* Ag₂Cu₇ (P3̄1m), (112̄0) facet, 6.8 Å thick film: DFT-PBEsol specific surface energy 1.53 J m⁻²
* CuInTe₂ (I4̄2d), Co substituting for Cu (Co_Cu), substitution level 1/8: DFT-r2SCAN (remark: doubtful: the moment doesn't fit the electron count, so bands are partly filled on this k-mesh) cell spin magnetic moment 2.25 Bohr magnetons, maximum spin magnetic moment on a single atom 2.040 Bohr magnetons
* As₃BGaIn₃P₂ (C2): DFT-PBEsol (remark: doubtful: it relaxed to a cell whose proportions differ from the given one's by over 8%) mean atomic volume 22.6 Å^3/atom
* PdPtSn2S8 (P-1): GLLB-SC effective mass of electrons 0.62 mₑ
* K4CdP2 (R-3m): DFT-r2SCAN E_f -0.47 eV atom⁻¹
* Sc2Te3 (Fddd), (001) surface, 12.2 Å film: DFT-PBEsol valence band maximum below the vacuum level 4.86 eV
* BiKSTe (R3m), (112̄0) facet, 6.4 Å thick film: SG4 (remark: doubtful: it includes the strain energy of another functional's geometry) specific surface energy 0.46 J m⁻²
* CaGeNi (P4/nmm), In substituting for Ge (In_Ge), substitution level 1/8: DFT-HSE06 DOS within ~0.4 eV of EF 0.421 states/eV per atom
* Fe₂GaTi₃ (P4/mmm), (110) facet, 6.2 Å thick film: optB88-vdW DOS within ~0.2 eV of EF 0.876 states/eV per atom
* Cd₂Pb₄S₃Se₃ (C2/m), (010) facet, 6.2 Å thick film: DFT (LDA) (remark: doubtful: it includes the strain energy of another functional's geometry) specific surface energy 0.75 J m⁻²
* Mo₂V₇ (C2/m): DFT-r2SCAN mean atomic volume 13.8 Å^3/atom
* AlCu₂ (Cmcm), (001) facet, 6.4 Å thick film: WC WF 4.61 eV
* C₉Ge₅Si₂ (P1), Sb substituting for Ge (Sb_Ge) (site 2 of 5), substitution level 1/15: DFT-HSE06 (remark: doubtful: it includes the strain energy of another functional's geometry) substitutional energy 1.62 eV
* Sc3FeSi3 (C2/m): OFR2 DOS within ~0.4 eV of EF 0.635 states/eV per atom
* SrTe₂ (I4/mcm), (100) facet, 3.5 Å thick film: DFT-r2SCAN specific surface energy 0.50 J m⁻²
* Ca₈N₄Se (I4̄m2), neutral Ca self-interstitial (Caᵢ), supercell of 26 atoms: DFT-r2SCAN maximum atomic displacement in the host lattice 2.121 Å